Computed values

silicon ditelluride (space group Ibam, #72), (001) plane strained biaxially by +1.5% by vdW-DF3-opt1 => lowest optical phonon at the zone centre (negative if imaginary) 43.82 cm⁻¹
PdPt₈ (space group I4/mmm, #139) by DFT-r2SCAN => lowest optical phonon at the zone centre (negative if imaginary) 99.30 cm⁻¹
Cs2Cu2Cl2IBr (space group Amm2), +3% uniaxial strain along [001] by PET-MAD-S 1.6 (machine-learned potential) => lowest optical phonon at the zone centre (negative if imaginary) 37.37 cm⁻¹
Al₃IrHf₂ (space group R-3m, #166) by DFT-PBEsol => lowest optical phonon at the zone centre (negative if imaginary) 89.77 cm⁻¹, resistivity from phonons at 300 K (in the basal plane) 33.50 μΩ cm, resistivity from phonons at 300 K (along c) 20.50 μΩ cm, electron-phonon coupling constant λ 0.367, electrons' mean free path at 300 K 5.945 nm
Mg₂K₂Si₂O₇ (space group P-31m, #162) by DFT-PBEsol => lowest optical phonon at the zone centre (negative if imaginary) 126.1 cm⁻¹
IrLaNaSr₂ (space group P4/mmm, #123) by HISS => lowest optical phonon at the zone centre (negative if imaginary) 49.30 cm⁻¹
RhBa (space group P6₃/mmc, #194) by DFT-r2SCAN => lowest optical phonon at the zone centre (negative if imaginary) 27.40 cm⁻¹
Hg₆MgSe₅Te₂ (space group R3m, #160) by DFT-r2SCAN => lowest optical phonon at the zone centre (negative if imaginary) 13.52 cm⁻¹
InGa3PSb3 (space group Pmm2) by DFT-PBEsol => lowest optical phonon at the zone centre (negative if imaginary) 35.44 cm⁻¹
In₂Sc₂YN₅ (space group Cm, #8) by DFT-PBEsol => lowest optical phonon at the zone centre (negative if imaginary) 117.4 cm⁻¹, mean electronic relative permittivity 9.595, long-wavelength refractive index (mean over directions) 3.098
In5P4Sb (space group Imm2), -1.2% biaxial strain in the (100) plane by DFT-PBEsol => lowest optical phonon at the zone centre (negative if imaginary) 38.18 cm⁻¹
Heusler SnCo₂Mn, +1.5% strain applied along the [110] axis by SevenNet-l3i5 (machine-learned potential) => lowest optical phonon at the zone centre (negative if imaginary) 113.5 cm⁻¹
MoTiSi₂ (space group Pmn2₁, #31) by SevenNet-0 (machine-learned potential) => lowest optical phonon at the zone centre (negative if imaginary) 94.63 cm⁻¹
Fe₃Zr₈Ge (space group P422, #89) by DFT-PBEsol => lowest optical phonon at the zone centre (negative if imaginary) 62.18 cm⁻¹
In₄S₂Te₃Se (space group P1, #1), (010) plane strained biaxially by +2% by DFT-HSE06 => lowest optical phonon at the zone centre (negative if imaginary) 35.18 cm⁻¹
magnesium molybdate (space group P2₁/c, #14) by DFT-r2SCAN => lowest optical phonon at the zone centre (negative if imaginary) 12.71 cm⁻¹
Mo₂SSe₃ (space group P-1, #2) by r2SCAN+rVV10 => lowest optical phonon at the zone centre (negative if imaginary) 119.2 cm⁻¹
AgNb₅ (space group Cmmm, #65), -1.5% strain applied along the [100] axis by MACE-MPA-0 (machine-learned potential) => lowest optical phonon at the zone centre (negative if imaginary) 74.76 cm⁻¹
niobium trialuminide (space group Pm-3m, #221) by DFT-PBEsol => lowest optical phonon at the zone centre (negative if imaginary) 215.4 cm⁻¹
alpha′-Ag3In (space group Pm-3m), +1% uniaxial strain along [111], other dimensions held by PET-OMAD-S (machine-learned potential) => lowest optical phonon at the zone centre (negative if imaginary) 88.79 cm⁻¹
Cd₄SSeTe₂ (space group R3m, #160) by DFT-PBEsol => lowest optical phonon at the zone centre (negative if imaginary) 23.41 cm⁻¹, mean lattice thermal conductivity at 300 K 3.258 W/(m K), lattice thermal conductivity across the c axis at 300 K 3.570 W/(m K), mean lattice thermal conductivity at 300 K with a single isotope of each element 3.304 W/(m K)
zinc indium selenide (space group P-42m, #111), (001) plane strained biaxially by +1% by DFT-r2SCAN => lowest optical phonon at the zone centre (negative if imaginary) 55.88 cm⁻¹
In₅PBi₂Sb₂ (space group R3m, #160) by DFT-PBEsol => lowest optical phonon at the zone centre (negative if imaginary) 19.05 cm⁻¹
Pt₇Sb (space group Fm-3m, #225) by DFT-PBEsol => lowest optical phonon at the zone centre (negative if imaginary) 37.90 cm⁻¹
In₅AsSb₄ (space group Cm, #8) by DFT-r2SCAN => lowest optical phonon at the zone centre (negative if imaginary) 39.53 cm⁻¹
dihafnium silicide (space group I4/mcm, #140), -1% strain applied along the [110] axis by DFT-r2SCAN => lowest optical phonon at the zone centre (negative if imaginary) 108.2 cm⁻¹
Ti4TaCo3 (space group P4/mmm), -0.8% uniaxial strain along [110] by DFT-r2SCAN => lowest optical phonon at the zone centre (negative if imaginary) 69.21 cm⁻¹
GaHf₄PC₂ (space group P-6m2, #187) by DFT-HSE06 => lowest optical phonon at the zone centre (negative if imaginary) 71.40 cm⁻¹
NbIr (space group P4/mmm), +0.8% biaxial strain in the (110) plane by PET-OMAD-S (machine-learned potential) => lowest optical phonon at the zone centre (negative if imaginary) 145.2 cm⁻¹
InGa2Sb3 (space group Cmc21) by DFT-r2SCAN => lowest optical phonon at the zone centre (negative if imaginary) 32.24 cm⁻¹, mean lattice thermal conductivity at 300 K 12.94 W/(m K), mean lattice thermal conductivity at 300 K with a single isotope of each element 13.06 W/(m K)
vanadium tetraphosphide (space group C2/c, #15), (100) plane strained biaxially by -1.6% by PET-OMat-S (machine-learned potential) => lowest optical phonon at the zone centre (negative if imaginary) 152.9 cm⁻¹
SnMg₃S₄ (space group P4/mmm, #123), +5.4% [100]/[001] shear strain by DFT-PBEsol => lowest optical phonon at the zone centre (negative if imaginary) 60.62 cm⁻¹